DFT results

Task: estimate the r2SCAN with half a core hole result for an O atom (neighbours Ga at 2.05 Å (which has 5 O), In at 2.11 Å (5 O), In at 2.24 Å (6 O), In at 2.29 Å (6 O)) in In-Ga-Zn oxide (amorphous, 4:1:1 metal atomic ratio) (quenched, defect-free, sample ID 1, 1 eV broadening applied, energy calibrant: measured ZnO peak) (remark: such values missed their lab check; a learned potential made the glass).
Answer: E_onset (O K-edge, σ = 0.25 Mb) 531.60 eV, intensity-weighted mean energy of the O K-edge absorption (528–548 eV) 538.42 eV, O K-edge XAS peak position (1st of 3 peaks) 533.2 eV, energy position of oxygen K-edge XANES peak 2 of 3 534.4 eV and O K-edge absorption peak energy (3rd of 3 peaks) 538.8 eV

Task: estimate the rev-vdW-DF2 result for the band of the bend of SiH bonded to three Si (mixed with the wag of PH2 bonded to Si; 7 modes per cell) at the reacting site after the step PH3(g) → PH2* + H* (at two bonded surface atoms (bare Si and bare Si)) on otherwise H-covered Si(110) (1.3 nm² cell) (remark: the product may have lower forms).
Answer: harmonic band position averaged over modes with intensities as weights 612 1/cm